{"compound": "half-Heusler LuPtSb", "space_group": "F-43m", "method": "PBEsol", "average volume per atom [Å³ per atom]": 22.4}